Computed values

r²SCAN gives Mg2HfZrN4 in P2/m a one-dimensional r.m.s. amplitude of vibration of magnesium atoms at 298 K of 0.074 Å, a one-dimensional r.m.s. amplitude of vibration of hafnium atoms at 298 K of 0.055 Å, a one-dimensional r.m.s. amplitude of vibration of zirconium atoms at 298 K of 0.056 Å and a one-dimensional r.m.s. amplitude of vibration of nitrogen atoms at 298 K of 0.061 Å. r2SCAN+U predicts that rhombohedral Fe₂Sn(PO₄)₃ in R3̄c (remark: Force constants that were fitted to randomly displaced supercells do give a clearly imaginary mode, which these waves may have missed) has a one-dimensional r.m.s. amplitude of vibration of iron atoms at 298 K of 0.075 Å, a one-dimensional r.m.s. amplitude of vibration of tin atoms at 298 K of 0.086 Å, a one-dimensional r.m.s. amplitude of vibration of phosphorus atoms at 298 K of 0.071 Å and a one-dimensional r.m.s. amplitude of vibration of oxygen atoms at 298 K of 0.108 Å. r²SCAN gives monoclinic Gd₅As₂O₁₀I in C2/m a one-dimensional r.m.s. amplitude of vibration of gadolinium atoms at 298 K of 0.072 Å, a one-dimensional r.m.s. amplitude of vibration of arsenic atoms at 298 K of 0.074 Å, a one-dimensional r.m.s. amplitude of vibration of oxygen atoms at 298 K of 0.091 Å and a one-dimensional r.m.s. amplitude of vibration of iodine atoms at 298 K of 0.108 Å. r²SCAN predicts that zinc blende GeSi has a one-dimensional r.m.s. amplitude of vibration of germanium atoms at 298 K of 0.077 Å and a one-dimensional r.m.s. amplitude of vibration of silicon atoms at 298 K of 0.078 Å. r2SCAN+rVV10 predicts that ZrSe3 in P21/m has a one-dimensional r.m.s. amplitude of vibration of zirconium atoms at 298 K of 0.085 Å and a one-dimensional r.m.s. amplitude of vibration of selenium atoms at 298 K of 0.103 Å. r²SCAN predicts that rhombohedral Zn₄SeS₃ in R3m has a one-dimensional r.m.s. amplitude of vibration of zinc atoms at 298 K of 0.105 Å, a one-dimensional r.m.s. amplitude of vibration of selenium atoms at 298 K of 0.094 Å and a one-dimensional r.m.s. amplitude of vibration of sulfur atoms at 298 K of 0.091 Å. r²SCAN gives orthorhombic Sm₂US₅ in Pnma a one-dimensional r.m.s. amplitude of vibration of samarium atoms at 298 K of 0.084 Å, a one-dimensional r.m.s. amplitude of vibration of uranium atoms at 298 K of 0.077 Å and a one-dimensional r.m.s. amplitude of vibration of sulfur atoms at 298 K of 0.087 Å. r2SCAN+U gives rhombohedral MgNi₄O₈ in R3̄m a one-dimensional r.m.s. amplitude of vibration of magnesium atoms at 298 K of 0.073 Å, a one-dimensional r.m.s. amplitude of vibration of nickel atoms at 298 K of 0.057 Å and a one-dimensional r.m.s. amplitude of vibration of oxygen atoms at 298 K of 0.067 Å. r²SCAN gives rhombohedral Ca₃Lu₄O₉ in R3 a one-dimensional r.m.s. amplitude of vibration of calcium atoms at 298 K of 0.087 Å, a one-dimensional r.m.s. amplitude of vibration of lutetium atoms at 298 K of 0.066 Å and a one-dimensional r.m.s. amplitude of vibration of oxygen atoms at 298 K of 0.089 Å. r2SCAN+rVV10 predicts that rhombohedral KTbS₂ in R3̄m has a one-dimensional r.m.s. amplitude of vibration of potassium atoms at 298 K of 0.118 Å, a one-dimensional r.m.s. amplitude of vibration of terbium atoms at 298 K of 0.085 Å and a one-dimensional r.m.s. amplitude of vibration of sulfur atoms at 298 K of 0.090 Å. r2SCAN+rVV10 predicts that monoclinic Sr₆Te₃SeS₂ in C2/m has a one-dimensional r.m.s. amplitude of vibration of strontium atoms at 298 K of 0.102 Å, a one-dimensional r.m.s. amplitude of vibration of tellurium atoms at 298 K of 0.099 Å, a one-dimensional r.m.s. amplitude of vibration of selenium atoms at 298 K of 0.099 Å and a one-dimensional r.m.s. amplitude of vibration of sulfur atoms at 298 K of 0.102 Å. r2SCAN+rVV10 predicts that rhombohedral KNdS₂ in R3̄m has a one-dimensional r.m.s. amplitude of vibration of potassium atoms at 298 K of 0.122 Å, a one-dimensional r.m.s. amplitude of vibration of neodymium atoms at 298 K of 0.088 Å and a one-dimensional r.m.s. amplitude of vibration of sulfur atoms at 298 K of 0.095 Å. r²SCAN gives eta-carbide W₆Co₆C a one-dimensional r.m.s. amplitude of vibration of tungsten atoms at 298 K of 0.056 Å, a one-dimensional r.m.s. amplitude of vibration of cobalt atoms at 298 K of 0.063 Å and a one-dimensional r.m.s. amplitude of vibration of carbon atoms at 298 K of 0.062 Å. r²SCAN predicts that G-phase Hf₆Co₇Al₁₆ has a one-dimensional r.m.s. amplitude of vibration of hafnium atoms at 298 K of 0.068 Å, a one-dimensional r.m.s. amplitude of vibration of cobalt atoms at 298 K of 0.069 Å and a one-dimensional r.m.s. amplitude of vibration of aluminum atoms at 298 K of 0.068 Å. r2SCAN+U predicts that trigonal AgNiIrF₆ in P3̄1c has a one-dimensional r.m.s. amplitude of vibration of silver atoms at 298 K of 0.120 Å, a one-dimensional r.m.s. amplitude of vibration of nickel atoms at 298 K of 0.108 Å, a one-dimensional r.m.s. amplitude of vibration of iridium atoms at 298 K of 0.099 Å and a one-dimensional r.m.s. amplitude of vibration of fluorine atoms at 298 K of 0.135 Å. r2SCAN+rVV10 predicts that monoclinic Ag(C₄H₄N₂)(NO₂) in C2/c has a one-dimensional r.m.s. amplitude of vibration of silver atoms at 298 K of 0.178 Å, a one-dimensional r.m.s. amplitude of vibration of carbon atoms at 298 K of 0.160 Å, a one-dimensional r.m.s. amplitude of vibration of oxygen atoms at 298 K of 0.214 Å, a one-dimensional r.m.s. amplitude of vibration of nitrogen atoms at 298 K of 0.171 Å and a one-dimensional r.m.s. amplitude of vibration of hydrogen atoms at 298 K of 0.220 Å.